First-principles data

Zr27Ti9BN36 in Cm, without spin polarization by r2SCAN => formation energy -1.84 eV/atom
orthorhombic CaCl2 in Pnnm by r2SCAN => formation energy -2.74 eV/atom [experiment: formation enthalpy -795.8 kJ/mol]
Ti5Te4 in I4/m by r2SCAN+rVV10 => formation energy -0.80 eV/atom
TaNb4B4 in I4/m by r2SCAN => formation energy -0.54 eV/atom
Sc4Al2N in Cmmm by r2SCAN+rVV10 => formation energy -0.94 eV/atom
LaP3O9 in C2221 by HSE06 => formation energy -2.66 eV/atom
Th5Ge4As in I4/m by r2SCAN+rVV10 => formation energy -1.06 eV/atom
CuCd2InS4 (copper cadmium indium sulfide) in I-4 by r2SCAN+rVV10 => formation energy -0.70 eV/atom
Nb5GaSi2 (niobium gallium silicide) in I4/mcm by r2SCAN => formation energy -0.66 eV/atom
SrFe2(P2O7)2 in P-1 by HSE06 => formation energy -2.37 eV/atom
UMn6Ge6 in P6/mmm by r2SCAN => formation energy -0.19 eV/atom
Zr7Mo16SiO64 in C2/m by rev-vdW-DF2 => formation energy -2.43 eV/atom
Tm4GeSe3 in I4/mmm by r2SCAN+rVV10 => formation energy -1.85 eV/atom
OsCd3In8Sn4As16 in I-4m2 by r2SCAN+rVV10 => formation energy -0.19 eV/atom
MgV11Ga8C4 in C2, no spin by r2SCAN => formation energy -0.39 eV/atom
2H-SiC in P63mc by r2SCAN+rVV10 => formation energy -0.32 eV/atom [experiment: SiC (3C, F-43m): formation enthalpy -62.7 kJ/mol (298 K)]
BaTi2O5 (barium titanium oxide) in Pnma by r2SCAN+U => formation energy -3.38 eV/atom
LuTiO3Br in C2/m by r2SCAN => formation energy -3.24 eV/atom
SrLaGa3O7 (strontium lanthanum gallium oxide) in Cmm2 by r2SCAN => formation energy -2.68 eV/atom
MnTi3S8 (manganese titanium sulfide) in R-3m by r2SCAN+rVV10 => formation energy -1.31 eV/atom
half-Heusler TiRhSb in F-43m by r2SCAN => formation energy -0.94 eV/atom
intermetallic ThIrGa in P-62m by r2SCAN => formation energy -0.98 eV/atom
rhombohedral Mn5Al8 by r2SCAN => formation energy -0.18 eV/atom [experiment: formation enthalpy -40.8 kcal/mol, or -0.136 eV/atom (298 K)]
Eu3HgO in Pm-3m by r2SCAN => formation energy -1.46 eV/atom
intermetallic NpRh3 in Pm-3m by r2SCAN => formation energy -0.56 eV/atom
CaLaCr2O6 (calcium lanthanum chromium oxide) in Pmn21 by r2SCAN => formation energy -2.94 eV/atom
intermetallic MnPd6Bi in P4/mmm by r2SCAN => formation energy -0.30 eV/atom
Mg3Fe4V6O24 (magnesium iron vanadium oxide) in P-1 by r2SCAN => formation energy -2.40 eV/atom
Ca2RhIrO6 in P21/c by r2SCAN => formation energy -1.90 eV/atom
hcp Cd by PBEsol => formation energy 0.00 eV/atom [experiment: Cd (α): formation enthalpy -0.14 kcal/mol (298 K, relative to gamma Cd)]
intermetallic La31Ti in Pm-3m, without spin polarization by r2SCAN => formation energy 0.04 eV/atom
Ba4Sb2O in I4mm by HSE06 => formation energy -1.68 eV/atom